crystal  symmetry  functional  remark  formation energy per atom [eV/atom]  experiment
Al3NPSb  P3m1  hybrid DFT (HSE06)  doubtful: it includes the strain energy of another functional's geometry  -0.29  -
Fe1 Ga1 Ge1  F-43m  PET-OMat-S (machine-learned potential)  -  0.04  -
O1 Zn1  I4/m  hybrid DFT (HSE06)  doubtful: it includes the strain energy of another functional's geometry  -1.46  O1 Zn1 (wurtzite, P63mc): formation enthalpy -83.2 kcal/mol
ordered Cd0.6Zn0.4Te  I-4m2  DFT (LDA)  doubtful: it includes the strain energy of another functional's geometry  -0.34  -
ordered PbSi0.5Ge1.5  P3m1  DFT (LDA)  -  0.23  -
Hf2 S1 Se5 Sn1  Cm  rev-vdW-DF2  doubtful: it includes the strain energy of another functional's geometry  -1.04  -
Al3 Li4  Immm  PET-OMat-S (machine-learned potential)  -  -0.11  -
Fe6 Ge2 Si1  P-62m  MACE-MPA-0 (machine-learned potential)  -  -0.16  -
Ca1 Ga1 Ni2  P63/mmc  PET-OMat-S (machine-learned potential)  -  -0.38  -
ordered Sr0.5Ca0.5S  R-3m  DFT (r2SCAN)  -  -2.47  -
Au1 Pt5  P4/mmm  DFT (LDA)  doubtful: it includes the strain energy of another functional's geometry  0.04  -
Mg5ZnTe2SSe3  P1  DFT (r2SCAN)  -  -1.25  -
Al4 N2 P1 Sb1  Pm  hybrid DFT (HSE06)  doubtful: it includes the strain energy of another functional's geometry  -0.64  -
Ge1 O8 Sn2 Zr1  I-4  MACE-MPA-0 (machine-learned potential)  -  -2.14  -
Bi1 K2 Mg2 Sb1  P4mm  optPBE-vdW  -  -0.60  -
Au1 Ga2 Sn1 Sr1  Imm2  DFT-PBEsol  -  -0.54  -
Al1 Cu1 Mg2 S4  I-4  DFT (r2SCAN)  -  -1.32  -
Hf3NbCN3  Immm  DFT-PBEsol  -  -1.55  -
F4 S3 Se1 Zn4  P1  DFT-PBEsol  -  -1.29  -
MgCd3HgSeTe4  Cm  vdW-DF-cx  -  -0.38  -
Na2ScO6I  R-3  MACE-MPA-0 (machine-learned potential)  -  -1.82  -
Cl5 Cs4 Tl1  I4  DFT (LDA)  doubtful: it includes the strain energy of another functional's geometry  -1.90  -
Ag1 Cd2 Ga1 Se4  I-4  r2SCAN+rVV10  doubtful: it includes the strain energy of another functional's geometry  -0.60  -
Ga1 N1 Zr2  R-3m  DFT (r2SCAN)  -  -1.24  -
V2MoP3  R32  LAK  doubtful: it includes the strain energy of another functional's geometry  -0.72  -
Co1 P1 Ta4  I422  optB88-vdW  -  -0.53  -
Ag1 I6 La1 Li2  P-3m1  PET-MAD-S 1.6 (machine-learned potential)  -  -1.34  -
Mo3 Pb1  Pm-3n  r2SCAN+SOC  -  0.42  -
scheelite-type LuAsO4  -  hybrid DFT (HSE06)  doubtful: it includes the strain energy of another functional's geometry  -2.45  -
Rb3TaTeSePo2  Cm  DFT-PBEsol  -  -0.70  -
Au1 C2 Hf4 Si1  P-6m2  PET-MAD-S 1.6 (machine-learned potential)  -  -0.84  -
Al2InGaPSb3  Amm2  PET-MAD-S 1.6 (machine-learned potential)  -  -0.23  -